## Ti4CP3 (P-3m1)
DFT (r2SCAN) results
G: 115 GPa
elastic modulus: 280 GPa

## BeAg2SiS4 (I-4, no. 82)
DFT (r2SCAN) results
net spin moment: 0.00 μB/atom

## NiCa2 (Pnma, no. 62)
DFT (r2SCAN) results
volume per atom: 29.0 Å³/atom

## Nb2SiTe4 (P21/c, no. 14), temperature: 300
r²SCAN+rVV10 results
r2SCAN-BTE phonon thermal conductivity at 300 K, maximised over all directions: 18.67 W m⁻¹ K⁻¹
κ_L (avg., isotopically pure, 300 K, r2SCAN-BTE): 12.87 W m⁻¹ K⁻¹
four-phonon contribution to the total scattering rate of heat-carrying phonons at 300 K (BTE, r2SCAN): 2.3 %
phonon mean free path at 50% cumulative lattice thermal conductivity at 300 K (BTE, r2SCAN): 121.3 nm
lattice contribution to the thermal conductivity along a at 300 K (Boltzmann transport, r2SCAN functional): 3.04 W m⁻¹ K⁻¹
phonon thermal conductivity along b at 300 K from r²SCAN Boltzmann transport calculations: 17.27 W m⁻¹ K⁻¹

## GaCs3O3 (P21/c, no. 14), temperature: 300
hybrid DFT (HSE06) results
κ_L,c (300 K, BTE, HSE06): 0.49 W m⁻¹ K⁻¹

## Mn2AsTe (P-6m2, no. 187)
DFT (r2SCAN) results
incompressibility: 65 GPa

## Ti4Hg3SrO12 (R-3, no. 148)
G₀W₀@r²SCAN, before the exciton results
calculated QP gap E_g (G₀W₀, no e–h interaction): 3.69 eV

## VCrRbO3F3 (P3, no. 143)
hybrid DFT (HSE06) results
phonon mean-free-path at a normalised accumulated thermal conductivity of 0.5 at 300 K (Peierls–Boltzmann equation, HSE06): 9.9 nm
proportion of heat-carrying phonon scattering due to 4-phonon interactions at 300 K (Peierls-Boltzmann equation, HSE06 hybrid functional): 12.0 %

## SiS2 (P42/nmc)
r²SCAN+rVV10 results
ΔH_f: -0.70 eV/atom
lab value: SiS2 (Ibam): formation enthalpy = -250.6 kJ/mol (298 K)

## InSbS (C2/m, no. 12)
r²SCAN+rVV10 results
G: 11 GPa
elastic modulus: 28 GPa

## Ni6K5O12 (P1, no. 1)
r²SCAN+U results
ΔH_f: -1.17 eV/atom

## RuMo5 (01-14) (P-3m1, no. 164)
r²SCAN+rVV10 results
surface formation energy: 3.26 J/m²

## Al2S3 (Pnma, no. 62)
DD-RSH-CAM results
calculated VBM–CBM gap: 4.76 eV
lab value: Al2S3 (wurtzite): band gap = 4.1 eV (298 K)

## Ta3GdO6 (0001) (P6322, no. 182)
DFT (r2SCAN) results
E_vac − E_F: 3.12 eV

## NiSeS (P3m1, no. 156)
r²SCAN+rVV10 results
G: 30 GPa
elastic modulus: 79 GPa

## Mo3Ta (Immm, no. 71), spin-orbit: if heavy
Ziman's formula (on r²SCAN's electron-phonon coupling, with PBEsol's spin-orbit correction) results
phonon-limited TCR at 300 K (r2SCAN, including any SOC correction): 0.380 % per K